r²SCAN run on Hf6Ir5Rh [P-1, triclinic], neutral Ir vacancy (next to 8 Hf, 4 Ir and 2 Rh), 24-atom cell finished: electronic density of states near the Fermi level (within about 0.4 eV) = 0.493 states/eV per atom
HISS run on Ca2Rh2Sb(100) surface [C2/c, monoclinic], 14.4 Å film (remark: doubtful: it includes the strain energy of another functional's geometry) finished: E_surf = 1.08 J m-2
r²SCAN run on Y5NiAu4 [P4/mmm], (101) surface, 6.9 Å film finished: calculated band gap = 0.00 eV
r²SCAN run on BaAg3In4 [P4/mmm, tetragonal], neutral Ag vacancy (5-fold site), 32-atom cell finished: mean outward relaxation of the nearest neighbours around the defect = -0.017 angstrom, largest displacement of a host atom = 0.335 angstrom
BEEF-vdW run on Bi5S8 [F-43m, cubic], neutral Bi self-interstitial, 26-atom cell, Bi-rich (remark: doubtful: it includes the strain energy of another functional's geometry) finished: defect formation energy = -1.64 eV
r²SCAN run on Ca2TiRh4As3 [P-4m2], neutral Ca interstitial, 30-atom cell finished: largest displacement of a host atom = 2.018 angstrom
PBEsol run on AuZn5 [P-62m, hexagonal] finished: volume = 14.3 Å3/atom
r²SCAN run on Ba2CoSi2O7 [C2/c], neutral H interstitial, 24-atom cell, from the pure elements finished: defect formation energy = 1.71 eV
PBEsol run on Mg3TaIr4 [P4/mmm], Ni substituting for Ir, 1 in 16 finished: electronic density of states near the Fermi level (within about 0.4 eV) = 0.259 states/eV per atom
r²SCAN run on Cs2GeBr5I [I4mm, tetragonal] finished: volume = 37.0 Å3/atom
r²SCAN run on SrLaRu2Si2 [P4mm, tetragonal] finished: electronic density of states near the Fermi level (within about 0.4 eV) = 0.585 states/eV per atom
HSE06 run on InAl4P4As [R3m, rhombohedral], neutral As vacancy, 40-atom cell, from the pure elements (remark: doubtful: it includes the strain energy of another functional's geometry) finished: defect formation energy = 4.41 eV